Computed values

Co single atom on defective free-standing graphene with one C vacancy, at the transition state for passing through / r2SCAN+rVV10 / distance from the sheet's mid-plane 0.19 Å / Bader charge of Co 0.50 e / Hirshfeld moment of Co 0.00 μB / net spin moment 0 μB / shortest Co-C distance 1.66 Å / deformation energy of the sheet 1.32 eV
IGZO (InGaZnO4) (space group P2/m), Sn_In-N_O associate, Ga and Zn ordered in rows, charge 0, on the O site with 1 Ga at 1.94 Å and 3 In at 2.21 to 2.23 Å and the In site with 6 O at 2.17 to 2.23 Å, atom: Ga with 4 O at 1.90 to 2.25 Å and 1 N at 1.92 Å, 1.9 Å from the defect / r2SCAN meta-GGA / Bader charge of Ga (ground state) 1.86 e / change in the Bader charge of Ga (from the perfect crystal) -0.07 e
polar orthorhombic (Pca21) ZrO2 with La on 6.25% of the cation sites and F on 3.12% of the anion sites, stress-free, one quasi-random Zr30La2O62F2 cell, single domain, axis 1 the long one and 3 along the polarization as counted from fluorite / DFT-LDA (remark: not checked against measurements) / elastic constant C11 365 GPa / elastic constant C22 379 GPa / elastic constant C33 363 GPa / elastic constant C23 139 GPa / elastic constant C13 126 GPa / elastic constant C12 158 GPa
clean (0001) surface of ruthenium, S atom (bonded to H and C, and to 2 Ru of the surface) of intact adsorbed EtSH, coverage 0.99 per nm² / PBEsol ΔSCF on r2SCAN+rVV10 geometries (remark: its lab check passed, but had no case like this; at best metastable, as a reacted form is lower) / core-level S 2p3/2 binding energy (from the Fermi level, calibrated to one measured line) 164.03 eV
adatom on Mo(110), reaction Mo(acac)3* → Mo(acac)3(g) at the added Mo atom (originally bonded to 4 Mo), 1.75 nm² cell / r2SCAN+rVV10 (remark: not checked against measurements; a state may be metastable) / desorption energy of the etch product 7.63 eV
gas-phase dissociation ZrF4(py) → ZrF3(py) + F, py: pyridine / B2GP-PLYP-D3(BJ)//ωB97X-D3(BJ) (remark: not checked against measurements) / bond dissociation energy at 0 K 6.68 eV
LiBaGe2 (space group Pnma), r2SCAN structure, axes b < a < c / PBEsol + Boltzmann transport with a constant relaxation time (remark: the same calculation in r2SCAN missed its lab check on Hall coefficients for a constant mean free path; the mean Hall coefficient's sign depends on the scattering that is assumed; so anisotropic that a polycrystal's value can lie far from the mean) / ordinary weak-field Hall coefficient at 295 K (negative if electron-like) (field along a) 2.03 ×10⁻¹⁰ m³/C / ordinary weak-field Hall coefficient at 295 K (negative if electron-like) (field along b) -2.41 ×10⁻¹⁰ m³/C / ordinary weak-field Hall coefficient at 295 K (negative if electron-like) (field along c) 2.52 ×10⁻¹⁰ m³/C / ordinary weak-field Hall coefficient at 295 K (negative if electron-like) (averaged over directions) 0.714 ×10⁻¹⁰ m³/C
(111)-oriented Si with 100% of its top-layer atoms carrying one CH3 apiece, etch step (*Si)3Si(CH3) + H2O(g) + H2O(g) → (*Si)3Si(OH) + CH4(g) + H2O(g) (H2O replacing CH3, with a second H2O as the proton's relay), 1.15 nm² cell / HSE06-D3(BJ)//r2SCAN+rVV10 with a CCSD(T) cluster correction (remark: r2SCAN+rVV10 missed its lab check on barriers) / activation barrier (from the adsorbed state) 3.71 eV / transition-state energy (relative to the separated reactants) 3.30 eV / reverse barrier (from the adsorbed products) 4.53 eV
1T-iridium ditelluride / r2SCAN + Boltzmann transport with electron-phonon scattering (remark: this method missed its lab check; without dispersion, so weakly bound layers or chains may lie too far apart) / phonon-limited resistivity at 295 K (along a) 38.7 μΩ cm / phonon-limited resistivity at 295 K (along c) 80.7 μΩ cm / phonon-limited resistivity at 295 K (from the conductivity's mean over directions) 46.8 μΩ cm / electron mean free path at 295 K, as ρλ over the phonon-limited resistivity 2.99 nm
amorphous HfO2 with 6.7 OH per nm², HfI4 adsorbed on a full inhibitor layer of aniline (bound by aniline + OH* → C6H6N* + H2O; 4.2 per nm²), less one molecule per cell,, 1.19 nm² cell / transition-state theory on ωB97M-V//r2SCAN+rVV10 (remark: not checked against measurements; one patch of a glass that a learned potential made; with estimated vibrations) / Arrhenius activation energy of molecular desorption (250 °C) 0.80 eV / log10 of the rate constant of molecular desorption in s⁻¹ (150 °C) 8.3 / log10 of the rate constant of molecular desorption in s⁻¹ (250 °C) 10.1 / log10 of the rate constant of molecular desorption in s⁻¹ (350 °C) 11.3
P42/nmc tetragonal modification of ZrO2, clamped to the polar phase's (011) plane at 0% biaxial strain, in its own lowest orientation / r2SCAN meta-GGA (remark: not checked against measurements) / mean optical permittivity 5.05
α-cristobalite SiO2(101) with 4.9 single silanols per nm², adsorbed product of the step O-H* + Si(nPr)(OMe)3 → O-Si(nPr)(OMe)2* + MeOH, coverage 0.61 per nm² / r2SCAN on r2SCAN+rVV10 geometries (remark: the product may have lower forms) / shift of the vacuum level by the adsorbate (relative to the adsorbate-free surface) -0.65 eV
the reaction AlH2(N(CH3)2)* → AlH2* + N(CH3)2* on Al-terminated RuAl(100) / rev-vdW-DF2 (remark: this method missed its lab check) / activation barrier from the adsorbed reactant 1.11 eV / energy of the transition state relative to the gas-phase reactant -1.61 eV
SiCl2CH2CHCH2/CoSi(100) with mixed Co/Si termination / optB88-vdW//rev-vdW-DF2 (remark: the same calculation in rev-vdW-DF2 missed its lab check) / formation energy (against CH4(g), SiH4(g), HCl(g) and H2(g)) -1.18 eV
amorphous GeO2, reaction Ge-O + HF → Ge-F + H-O of one molecule with one Ge-O bond, at one 1.76 Å bond picked for a low transition state, with the attacked Ge bonded to 4 O, and the leaving O to 2 Ge at an angle of 110° to the bond / PBE0-D3(BJ) on r2SCAN+rVV10 geometries (remark: a learned potential made the glass) / calculated gap of the cell at Γ (before the molecule comes) 5.89 eV / calculated gap of the cell at Γ (with the molecule beside it, before it reacts) 5.79 eV
hydrogenated amorphous silicon carbonitride (a-SiCN:H, 39 at.% H, Si36N22C28H54 cell), reaction Si-CH3 + H2O → Si-OH + CH4 of one molecule with one Si-CH3 bond, lowest found in a search over such bonds / rev-vdW-DF2 on r2SCAN+rVV10 geometries (remark: the same calculation in r2SCAN+rVV10 missed its lab check on reaction energies; the glass is a bond-switching model) / reaction energy (from the free gas and the empty glass, with the by-product removed to the gas, negative if favourable) -1.67 eV
beta-silicon nitride, C_i, net spin 1 μB at charge -1 and 0 μB at charge -2, in a metastable form at charge -2 / r2SCAN meta-GGA / mass-weighted displacement ΔQ between the charge states (-1/-2) 4.25 amu^½ Å / largest displacement of an atom between the charge states (-1/-2) 0.65 Å
germanium (Ge) (space group Fd-3m), selenium replacing germanium at the intrinsic stacking fault on the (111) plane, charge 0 / HSE06 on r2SCAN geometries (VASP) (remark: not checked against measurements; the reference site may not be converged) / segregation energy (on the site nearest the fault plane, negative if bound) -0.306 eV
Ru substituting for Al at the Σ5 (210)[001] symmetric tilt grain boundary in L12 Al3Sc, 0.89 solute atoms per nm² / r2SCAN meta-GGA (remark: not checked against measurements) / segregation energy from the same sort of site in bulk Al3Sc (negative if bound) (most stable site) -0.97 eV
an O vacancy near the interface of Al2O3 on As-terminated In0.5Ga0.5As(001), 5.2 Å into the amorphous Al2O3 from interface 1, the upper As-terminated (001) face of In0.5Ga0.5As against Al2O3, total charge +1, reaction: H in the O vacancy → the vacancy + H on a nearby anion / HSE06 hybrid DFT (remark: one path at one site in one model; not checked against measurements) / forward barrier 3.16 eV
PZT 50/50 (Pb2ZrTiO6) (space group R3m), Nb_Ti / r2SCAN meta-GGA / Bader charge of the Nb atom (defect charge +1) 2.89 e
N vacancy near the heterointerface of Al0.25Ga0.75N grown pseudomorphically on GaN(0001), 3.6 Å into the GaN from interface 2, the N face, (000-1), of GaN against Al0.25Ga0.75N, at a site bonded to 4 Ga, Fermi level at the VBM of GaN, against N2 molecules / HISS (remark: one site in one model; not checked against measurements) / formation energy (charge +3) -0.68 eV / formation energy (charge +2) 0.26 eV / formation energy (charge +1) 1.11 eV / formation energy (charge 0) 4.69 eV / formation energy (charge -1) 8.33 eV
L12 Pd3Sn / RPBE + Boltzmann transport with electron-phonon scattering (remark: the same calculation in r2SCAN missed its lab check on Hall coefficients for a constant mean free path) / ordinary weak-field Hall coefficient at 295 K (negative if electron-like) 89.5 ×10⁻¹⁰ m³/C / phonon-limited Hall mobility at 295 K 310 cm²/(V s)
Ca-substituted polar orthorhombic ZrO2 with Ca on 3.12% of cation sites and 1.56% of the O sites vacant to compensate it, (001) film at +2% biaxial strain, one quasi-random Zr31CaO63 cell, uniform polarization reversal with the polar and spacer layers swapping roles / r2SCAN+rVV10 / mean travel of the anions relative to the cations 0.492 Å / effective charge of an anion over its travel -1.89 e
single gas-phase pair of neutral S and Te atoms, lowest electronic state found, relative to the separate atoms / scalar-relativistic Hartree-Fock (remark: not checked against measurements) / interaction energy (0.7 Å apart) 548.6 eV / interaction energy (0.8 Å apart) 338.9 eV / interaction energy (0.9 Å apart) 219.1 eV / interaction energy (1 Å apart) 147.0 eV / interaction energy (1.1 Å apart) 100.4 eV / interaction energy (1.2 Å apart) 68.53 eV
clean TiN(100) surface, HfI4 adsorbed, 1.16 nm² cell / transition-state theory on optB88-vdW//r2SCAN+rVV10 (remark: not checked against measurements) / Arrhenius activation energy of molecular desorption (250 °C) 3.48 eV / log10 of the rate constant of molecular desorption in s⁻¹ (150 °C) -23.0 / log10 of the rate constant of molecular desorption in s⁻¹ (250 °C) -15.0 / log10 of the rate constant of molecular desorption in s⁻¹ (350 °C) -9.6 / log10 of the rate constant of molecular desorption in s⁻¹ (450 °C) -5.8
CH3-covered Si-terminated CoSi2(111), 1.12 nm² cell / optB88-vdW//rev-vdW-DF2 (remark: not checked against measurements) / mean adsorption energy per adsorbate (negative if bound) (0.9 per nm²) -2.32 eV
0.25 ML O(fcc)/Ir(111)-(2×2), C atom (in C6H15O3Si; bonded to 3 H and C; 5.3 Å above the adsorbate-free surface's top heavy atom; one of 2 alike) of reacted Si(OEt)4 (split into C6H15O3Si (on Ir and O) and C2H5O (on Ir)), coverage 0.98 per nm² / PBEsol ΔSCF on r2SCAN+rVV10 geometries (remark: not checked against measurements; other products may be lower; the hole is probably overscreened in this small cell; a charge-transfer final state, so the main line may lie higher) / core-level C 1s binding-energy shift (relative to C bonded to 3 H and C in gaseous Si(OEt)4, after adding the adsorbate-free surface's work function) 0.64 eV
the gas-phase dissociative ionization e⁻ + Al(nPr)Cl2 → Al(nPr)Cl + Cl⁺ + 2 e⁻ / B2GP-PLYP-D3(BJ)//ωB97X-D3(BJ) (remark: not checked against measurements) / thermochemical threshold energy at 0 K 17.91 eV
IrAl (space group Pm-3m), self-supporting film (orientation (110), thickness 2.96 nm), 14 atomic layers / PBEsol on rescaled r2SCAN geometries / density of states at the Fermi level 0.222 states/(eV atom)
HF adsorbed on AlN(10-10), with one NH2 on each top Al and one H on each top N, coverage 1.08 per nm², reacted: split into F (unbound) and H (on N), 1 F-H bond opened / r2SCAN+rVV10 / net Bader charge on the adsorbate's original atoms -0.27 e / vacuum level shift on adsorption 0.40 eV
an isolated pair of neutral Na and Nb atoms, lowest electronic state found / scalar-relativistic r2SCAN / highest occupied orbital energy (1.8 Å apart) -3.56 eV / highest occupied orbital energy (2 Å apart) -2.78 eV / highest occupied orbital energy (2.2 Å apart) -2.56 eV / highest occupied orbital energy (2.4 Å apart) -2.44 eV / highest occupied orbital energy (2.6 Å apart) -3.41 eV